Simulation summary

When the (100) surface of Pd4CuSn [C2/m] (9.0 Å film) is calculated with HSE (remark: doubtful), the density of states within about 0.2 eV of the Fermi level is 0.264 states/eV per atom. When the (100) surface of CrRh [Cmmm] (5.7 Å film) is calculated with GGA-PBEsol, the density of states within about 0.2 eV of the Fermi level is 1.219 states/eV per atom. When the (10-11) surface of Yb5Si3 [P63/mcm] (4.8 Å film) is calculated with r²SCAN (remark: doubtful), the density of states within about 0.2 eV of the Fermi level is 6.024 states/eV per atom. When the (110) surface of Ge2C [I41/amd] (7.4 Å film) is calculated with rMS-RPBEl, the density of states within about 0.2 eV of the Fermi level is 0.415 states/eV per atom. We ran WC on the (101) face of In4CuAu [P4/mmm] (3.7 Å film) and found that its density of states within about 0.2 eV of the Fermi level is 0.423 states/eV per atom. We ran N12 on the (100) face of SnPt2Y2 [P4/mbm] (7.6 Å film) and found that its density of states within about 0.2 eV of the Fermi level is 0.627 states/eV per atom. We ran MVS on the (110) surface of TiB [Pnma] (5.4 Å film) and found that its density of states within about 0.2 eV of the Fermi level is 0.714 states/eV per atom. We ran r²SCAN+SOC on the (010) face of WNbHf2C4 [C2/m] (4.7 Å film) and found that its density of states within about 0.2 eV of the Fermi level is 0.410 states/eV per atom. When the (100) surface of TiRhPtZn [I-4m2] (10.0 Å film) is calculated with HISS, the density of states within about 0.2 eV of the Fermi level is 0.511 states/eV per atom. When Ga2Pd4LaCa [P-6m2] is calculated with HSE, the density of states within about 0.2 eV of the Fermi level is 0.425 states/eV per atom. We ran LDA on a slab cut parallel to the (001) plane of CoBa2N2 (about 13 Å thick (on the ordered crystal's own axes)) and found that its density of states within about 0.2 eV of the Fermi level is 0.587 states/eV per atom, its spin polarisation near the Fermi level is 79.26 % and its largest spin moment on one atom is 0.748 μB. When the (101) surface of Fe5Co4Pd [P4/m] (10.4 Å film) is calculated with GGA-PBEsol, the density of states within about 0.2 eV of the Fermi level is 0.822 states/eV per atom and the largest spin moment on one atom is 2.997 μB. We ran OFR2 on SnNiRhLaAs [P4/nmm] and found that its density of states within about 0.2 eV of the Fermi level is 0.613 states/eV per atom. We ran N12 on the (11-20) face of ZnV4C2S [P-6m2] (4.5 Å film) and found that its density of states within about 0.2 eV of the Fermi level is 0.658 states/eV per atom. When the (100) face of Zr2HfN [Immm] (9.9 Å film) is calculated with r²SCAN, the density of states within about 0.2 eV of the Fermi level is 0.776 states/eV per atom. We ran EV93 on Al2Cu4Ni [R3m] and found that its density of states within about 0.2 eV of the Fermi level is 0.396 states/eV per atom.